* BaAsS3 in P21/c, no. 14: r2SCAN+rVV10 minimum As–S interatomic distance 2.14 Å, minimum Ba–S interatomic distance 3.21 Å
* Cu2CaSrGe2 in P-3m1, no. 164: r²SCAN minimum Cu–Ge interatomic distance 2.40 Å, minimum Ca–Cu interatomic distance 3.17 Å, minimum Sr–Ge interatomic distance 3.32 Å
* La4PTe3 in Cmmm: r2SCAN+rVV10 minimum La–P interatomic distance 2.97 Å, minimum La–Te interatomic distance 3.19 Å
* CaCs2Te2 in Ibam, no. 72: r2SCAN+rVV10 minimum Ca–Te interatomic distance 3.04 Å, minimum Cs–Te interatomic distance 3.80 Å